Computed values

| formula | space group | case | theory | remark | result |
|---|---|---|---|---|---|
| GeBi2Te4 | - | two-dimensional crystal, under +3% of biaxial strain in its plane | PBE | doubtful | ionization energy 4.75 eV |
| monoclinic Ge2Sb2Se5 | Cm, monoclinic | (010) facet, 5.6 Å film | PBE | - | calculated bandgap 0.89 eV |